DFT results

Compound; System; Theory; Remark; Result
dissociation of adsorbed CH3CH2I into CH2CH2I* and H* on Ru(0001) bearing 2.9 trimethylenemethane per nm²; 1.02 nm² cell, tmm: trimethylenemethane; RPBE//rev-vdW-DF2; "not checked against measurements; an adsorbed state may be short-lived"; reaction energy at infinite separation of the adsorbed species 1.83 eV
fluorinated wurtzite ZnO(0001), with 5.6 bridging F per nm²; etch step *ZnF2 + *O + HF(g) + H2O(g) → *ZnF2-F + *O-H + H2O(g), where F is shared with Zn and Zn (HF splitting its H-F bond over ZnF2 and O, with H2O as the proton's relay), 1.08 nm² cell; ωB97M-V//r²SCAN+rVV10; "not checked against measurements; other bonds change too; the polar slab has an unscreened field; the product isn't quite the equation's"; "ΔEr from isolated reactants to desorbed products -0.76 eV; final-state energy before desorption, relative to the separated reactants -1.87 eV; energy to desorb the gaseous product 1.11 eV"
otherwise uncovered silicon (001) surface with 2×1 periodicity; "reaction SiH2Cl* → SiHCl* + H* (decomposition of an adsorbed fragment; the group's H moves to a surface Si atom that is three or more bonds from its site, and its Si atom bonds to a surface Si atom that is two bonds from its site) at the two atoms of one dimer (Si-SiH2Cl and Si-Cl), 2.36 nm² cell"; RPBE//r²SCAN+rVV10; "not checked against measurements; a bare dimer is flat rather than buckled in some state; the reference surface relaxed to a lower form"; ΔEr to the product at the lowest-energy site found -0.81 eV
Si3H8(ads) → SiH3SiHSiH3(ads) + H(ads) on acac-precovered (1.9 nm⁻²) Ni/Si-terminated NiSi(111); 1.54 nm² cell, acac: acetylacetonate; rev-vdW-DF2; "not checked against measurements; an adsorbed state may be short-lived"; reaction energy at infinite separation of the adsorbed species -1.17 eV
otherwise adsorbate-free GaAs(110) surface; reaction CH3* + H* → CH4(g) (recombinative desorption) at two top atoms that face each other across a trough (Ga-CH3 and As-H), 1.35 nm² cell; r²SCAN+rVV10; not checked against measurements; "reaction energy ΔEr to the isolated products -0.57 eV; surface reaction energy excluding product desorption -0.75 eV; desorption energy of the volatile product 0.18 eV"
the reaction C2H2* → CHC* + H* on Ir(100); -; r²SCAN+rVV10//rev-vdW-DF2; not checked against measurements; reaction energy at infinite separation of the adsorbed species 0.11 eV
(0001)-oriented α-Al2O3 with a hydroxylated surface, 15.3 bridge-bonded OH per nm²; "reaction O-H* + O-Co(C5H5)* → (O)2Co* + CpH (later ligand exchange; following O-H* + CoCp2 → O-Co(C5H5)* + CpH; the grafted Co is bonded to one O and two OH of the surface), 1.37 nm² cell"; HSE06-D3(BJ)//r²SCAN+rVV10; "not checked against measurements; its electronic state is in doubt; the initial surface has a lower form; the reference surface isn't in its lowest form; the surface rearranged as it relaxed"; reaction energy to infinitely separated products (best site among those sampled) 1.28 eV
SiH3CH3(ad) → SiH2CH3(ad) + H(ad) on Co/Si-terminated CoSi(100) precovered with 8.5 × 10¹⁴ Cl atoms/cm²; 1.17 nm² cell; rev-vdW-DF2; "not checked against measurements; the surface itself rearranges; the layer rearranges into a higher form than its reference, and a lower one may exist"; reaction energy at infinite separation of the adsorbed species 0.25 eV